Simulation summary

| Crystal | Symmetry | Case | Functional | Remark | Result |
|---|---|---|---|---|---|
| NaGeP | P6₃mc | - | PET-OMAD-S (machine-learned potential) | - | G_H 26.51 GPa; Young's modulus (Voigt–Reuss–Hill average) 65.58 GPa; elastic stiffness constant C11 98.67 GPa; elastic stiffness constant C12 22.85 GPa; elastic stiffness constant C13 20.32 GPa; elastic stiffness constant C33 60.11 GPa |
| LaCoRh | Imma | - | DFT (r2SCAN) | not the ground state | ΔH_f -0.39 eV atom⁻¹ |
| SrPd₅ | P6/mmm | - | r2SCAN+rVV10+SOC | - | theoretical bandgap energy 0.00 eV |
| Mg₂ZnCdTe₄ | I4̄ | - | SCAN+rVV10 | - | average volume per atom 32.2 Å3/atom |
| Cs₂LiAlCl₆ | Fm3̄m | - | DFT (PBEsol) | - | incompressibility 25 GPa |
| MgZrCuAg | F-43m | - | DFT (PBEsol) | - | ΔH_f -0.15 eV atom⁻¹ |
| RbRhSe₂ | R3̄m | - | DFT (PBEsol) | - | electron effective mass m* 0.26 m₀ |
| IrAg₂Cu₃ | P2/m | - | HSE12s | - | average volume per atom 14.2 Å3/atom |
| AgHg₂InSe₄ | I4̄2m | -2% biaxial strain in the (001) plane | HISS | - | theoretical bandgap energy 0.78 eV |
| SnP3 | Pmm2 | on the lattice of SnAs3 | hybrid DFT (HSE06) | - | theoretical bandgap energy 0.00 eV |
| LuAP | P2₁/m | - | DFT (PBEsol) | - | theoretical E_g (direct) 3.821 eV |
| Ti2PdAu | Fm-3m | - | DFT (PBEsol) | doubtful: the cell is unstable against strain in DFT | elastic stiffness constant C11 139.9 GPa; elastic stiffness constant C12 178.5 GPa; elastic stiffness constant C44 42.80 GPa |
| FeRh₂In | P4/mmm | -4.5% uniaxial strain along [100] | AM05 | - | near-Fermi-level density of states (DOS, window half-width ≈ 0.2 eV) 0.776 states/eV per atom; average Fermi velocity 2.637 10⁵ m/s; electron spin polarization in an energy window around E_F -60.89 %; maximum site-projected spin moment 3.160 Bohr magnetons |
| BaSr₂GaO | P4/mmm | - | revTPSS | - | ΔH_f -1.22 eV atom⁻¹ |
| Pt₃SeS₃Te₂ | P3m1 | -1.2% biaxial strain in the (0001) plane | rVV10 | - | lowest Γ-point phonon frequency excluding acoustic modes (imaginary reported as negative) 28.78 1/cm |
| Pt3Ni2In | P4/mmm | on the lattice of Pt3Ni2Au | DFT (r2SCAN) | doubtful: the result may have an error that comes from the set-up or the analysis | lowest Γ-point phonon frequency excluding acoustic modes (imaginary reported as negative) -55.21 1/cm |